ScAu3 (I4/mmm, no. 139) by DFT (r2SCAN) (remark: metallic, and in good metals electrons carry most of the heat) -> K/μ 3.59, longitudinal elastic wave velocity (vl) 3.56 km s⁻¹, shear sound velocity 1.61 km s⁻¹, Debye sound velocity vD 1.81 km s⁻¹, θD 206 K, κL,min 0.55 W/m·K